First-principles data

Formula	Space group	Case	Functional	Density of states within about 0.4 eV of the Fermi energy [states/eV per atom]
PtAg<sub>3</sub>	No. 221	-	optB86b-vdW	0.347
Ge<sub>4</sub>S<sub>6</sub>SeTe	No. 160	-	DFT-PBEsol	0.298
Sr<sub>2</sub>Ag<sub>4</sub>SnGe<sub>3</sub>	No. 115	neutral vacancy on the germanium sublattice (5-fold site), 30-atom cell	DFT-r2SCAN	0.418
V<sub>3</sub>Mo<sub>4</sub>	No. 148	-	DFT-r2SCAN	0.724